Calculated properties

Formula & System & Theory & Remark & Alloy formation energy referenced to the corresponding HfZrSe4 and HfZrS4 sheets [meV per atom] \\
\hline
Hf2Zr2Se5S3 & two-dimensional (2D) nanosheet & DFT (PBE) & doubtful: it includes the strain energy of another functional's geometry & 1.598 \\